DFT results

DFT (LDA) run on ordered Sn₀.₅Ge₀.₅S (#26), 2D form, layer number N = 1 (remark: doubtful) finished: ionization potential = 5.23 eV
r²SCAN+rVV10 run on Bi2Sb2SeTe5, sheet finished: ionization potential = 5.31 eV
rev-vdW-DF2 run on AsO₄Sb (#11), 2D form, layer number N = 1 finished: ionization potential = 6.92 eV
BLYP run on theta-Al₂O₃, (001) facet, 22.0 Å thick film finished: ionization potential = 6.37 eV
DFT-r2SCAN run on chalcopyrite CuGaTe2 (I-42d), (110) surface, 6.4 Å film finished: ionization potential = 5.12 eV
DFT-PBEsol run on Al₆C₃S₂Se, (101̄0) thin film, ~10 Å slab cut parallel to {11-20} of the hexagonal parent structure, with In occupying the outermost Al sites finished: ionization potential = 4.57 eV
HSE03 run on BiSbSeTe₂ (#10), 2D form, 3-layer finished: ionization potential = 5.06 eV
rev-vdW-DF2 run on CGe₃Si₃Sn (#8), (010) facet, 3.8 Å thick film finished: ionization potential = 4.76 eV